r2SCAN meta-GGA gives Hf4FeCo3 (I4/mmm) an E_f of -0.3 eV atom⁻¹.

r²SCAN+rVV10 gives K3ReCl7 (Cm) an E_f of -1.7 eV atom⁻¹.